Calculated properties

compound & space group & theory & ΔEf [eV per atom] \\
\hline
ReCoP & Pnma & DFT-PBE & -0.35 \\
HfZrTiSiO8 & I-4m2 & DFT-PBEsol & -3.21 \\